Simulation summary

r2SCAN predicts that N-doped Σ11 (113)[1-10] symmetric tilt grain boundary in fcc Ir (one solute atom per 0.86 nm²) (remark: this method missed its lab check) has a minimum segregation energy over all sites, relative to an interstitial site in bulk Ir (negative if bound) of -0.50 eV.
PBEsol predicts that interfacial H at coincident Ir(111)/Ti(0001) (one solute atom per 1.02 nm², matched at 16:13 surface cells, rotated by 13.9°, Ti strained by 2.7% and 2.7%) (remark: not checked against measurements; an idealized interface, with no sites tried inside the Ti; the interface's composition is only metastable; a lower structure may exist) has a minimum segregation energy over all sites, relative to an interstitial site in bulk Ir (negative if bound) of -1.72 eV.
r2SCAN predicts that interfacial C at coincident Ir(111)/TiN(001) (one solute atom per 1.02 nm², matched at 16:11 surface cells, rotated by 4.3°, TiN strained by 3.6% and 0.3%) (remark: not checked against measurements; an idealized interface, with no sites tried inside the TiN) has a minimum segregation energy over all sites, relative to an interstitial site in bulk Ir (negative if bound) of -2.31 eV.
r2SCAN gives N at the Ir(111)/TaN(0001) coincidence interface with Ta-terminated WC-type TaN (most stable interstitial site, one solute atom per 1.02 nm², matched at 16:13 surface cells, rotated by 13.9°, TaN strained by 2.7% and 2.7%) (remark: not checked against measurements; an idealized interface, with no sites tried inside the TaN) an E_seg vs. interstitial solute in bulk Ir (E_seg < 0: segregation favored) of -3.09 eV.
r2SCAN gives B at the Ir(111)/α-Al2O3(0001) coincidence interface with Al-terminated α-Al2O3 (substituting on the most open Ir site, one solute atom per 0.77 nm², matched at 3:1 surface cells, rotated by 30°, Al2O3 strained by -1.1% and -1.1%) (remark: not checked against measurements; an idealized interface, with no sites tried inside the Al2O3; the cell's two interfaces act on each other across the thin layer; the solute relaxes over 1 Å off that site) an E_seg vs. interstitial solute in bulk Ir (E_seg < 0: segregation favored) of -0.05 eV.
RPBE gives H at the coincidence interface of Ir(111) with O-terminated α-quartz SiO2(0001) (one solute atom per 0.83 nm², matched at 13:4 surface cells, rotated by 13.9°, SiO2 strained by -0.4% and -0.4%) (remark: not checked against measurements; an idealized interface, with no sites tried inside the SiO2; the partner has distorted) a minimum segregation energy over all sites, relative to an interstitial site in bulk Ir (negative if bound) of -2.08 eV.
PBEsol gives N at the coincidence interface of Ir(111) with N-terminated wurtzite AlN(000-1) (one solute atom per 0.77 nm², matched at 4:3 surface cells, rotated by 30°, AlN strained by 1% and 1%) (remark: not checked against measurements; an idealized interface, with no sites tried inside the AlN) a minimum segregation energy over all sites, relative to an interstitial site in bulk Ir (negative if bound) of -1.90 eV.
PBEsol predicts that C segregant at the coincidence interface between Ir(111) and β-Si3N4(0001) (one solute atom per 1.60 nm², matched at 25:3 surface cells, rotated by 30°, Si3N4 strained by 3.2% and 3.2%) (remark: not checked against measurements; an idealized interface, with no sites tried inside the Si3N4) has a minimum segregation energy over all sites, relative to an interstitial site in bulk Ir (negative if bound) of -2.50 eV.
r2SCAN+rVV10 gives the Ir(111)/double-layer graphene coincidence interface containing C (substituting for Ir 0.8 Å from the interface plane, one solute atom per 0.83 nm², matched at 13:16 surface cells, rotated by 13.9°, graphene strained by -0.5% and -0.5%) (remark: not checked against measurements; an idealized interface, with no sites tried inside the graphene; the solute relaxes over 1 Å off that site) an E_seg vs. interstitial solute in bulk Ir (E_seg < 0: segregation favored) of -0.40 eV.
r2SCAN gives C at the coincidence interface of Ir(111) with bcc Ta(110) (most stable interstitial site, one solute atom per 0.77 nm², matched at 6:5 surface cells, rotated by 19.5°, Ta strained by 0.8% and -1.3%) (remark: not checked against measurements; an idealized interface, with no sites tried inside the Ta) an E_seg vs. interstitial solute in bulk Ir (E_seg < 0: segregation favored) of -2.68 eV.
r2SCAN predicts that the Ir(111)/Si-terminated 3C-SiC(111) coincidence interface containing N (substituting for Ir 0.4 Å from the interface plane, one solute atom per 0.77 nm², matched at 4:3 surface cells, rotated by 30°, SiC strained by 1.9% and 1.9%) (remark: not checked against measurements; an idealized interface, with no sites tried inside the SiC; the solute relaxes over 1 Å off that site) has an E_seg vs. interstitial solute in bulk Ir (E_seg < 0: segregation favored) of -0.88 eV.